{"compound": "hexagonal KCoP₃O₉", "space_group": "P6̄c2", "system": "neutral O monovacancy (V_O), Wyckoff position 12l (0.07, 0.41, 0.12), in the O-rich limit", "method": "r2SCAN+U", "formation energy [eV]": 4.42}
{"compound": "cubic Li₂RhGa", "space_group": "F4̄3m", "system": "neutral Rh monovacancy (V_Rh), in the rhodium-rich limit", "method": "r2SCAN", "formation energy [eV]": 1.21}
{"compound": "β-lithium phosphate", "space_group": "Pmn2₁", "system": "neutral O monovacancy (V_O), under O-rich growth conditions, 2a site at x = 0, y = 0.82, z = 0.83", "method": "r2SCAN", "formation energy [eV]": 5.42}
{"compound": "orthorhombic La₄O₄Se₃", "space_group": "Amm2", "system": "neutral Se monovacancy (V_Se), 4c position, (x, y, z) = (0.35, 0, 0.36), selenium-rich environment", "method": "r2SCAN", "formation energy [eV]": 0.69}
{"compound": "monoclinic Ag₂OF₂", "space_group": "C2/m", "system": "neutral O monovacancy (V_O), in the oxygen-rich limit", "method": "r2SCAN", "formation energy [eV]": 0.78}
{"compound": "orthorhombic LaPd₂Ga", "space_group": "Pnma", "system": "neutral La monovacancy (V_La), in the lanthanum-rich limit", "method": "r2SCAN", "formation energy [eV]": 3.49}
{"compound": "triclinic NiVF₆", "space_group": "P1̄", "system": "neutral Ni monovacancy (v_Ni), in the nickel-rich limit", "method": "r2SCAN+U", "formation energy [eV]": 4.10}
{"compound": "hexagonal ordered W₀.₇₅Mo₀.₂₅S₂", "space_group": "P6̄m2", "system": "neutral S monovacancy (V_S), Wyckoff site 2h, x = 1/3, y = 2/3, z = 0.44, S-rich growth", "method": "r2SCAN+rVV10", "formation energy [eV]": 3.10}
{"compound": "spinel zinc rhodium oxide", "system": "neutral Zn monovacancy (V_Zn), in the zinc-rich limit", "method": "r2SCAN", "formation energy [eV]": 3.58}
{"compound": "InSiTe3", "space_group": "P-31m", "system": "neutral Te vacancy, Te-rich", "method": "r2SCAN+rVV10", "formation energy [eV]": 1.77}
{"compound": "Sr7Zr(BO3)6", "space_group": "R-3", "system": "neutral Sr vacancy, site 18f at 0.04 0.46 0.32, Sr-rich", "method": "r2SCAN", "formation energy [eV]": 10.03}
{"compound": "monoclinic C₆H₈CdCl₂N₂", "space_group": "P2₁/m", "system": "neutral Cd monovacancy (V_Cd), in the cadmium-rich limit", "method": "r2SCAN+rVV10", "formation energy [eV]": 3.19}
{"compound": "Ru2Si3", "space_group": "Pbcn", "system": "neutral Si vacancy, site 8d at 0.07 0.21 0.94, Si-rich", "method": "r2SCAN", "formation energy [eV]": 3.27}
{"compound": "tetragonal ZrCuSi₂", "space_group": "P4/nmm", "system": "neutral Si monovacancy (V_Si), 2c position, (x, y, z) = (0.25, 0.25, 0.83), silicon-rich environment", "method": "r2SCAN", "formation energy [eV]": 2.11}
{"compound": "tetragonal Ba₂Zn₄GaSi₃", "space_group": "P4̄m2", "system": "neutral Ga monovacancy (V_Ga), in the gallium-rich limit", "method": "r2SCAN", "formation energy [eV]": 0.60}
{"compound": "Pt3Si", "space_group": "C2/m", "system": "neutral Si vacancy, Si-rich", "method": "r2SCAN", "formation energy [eV]": 2.56}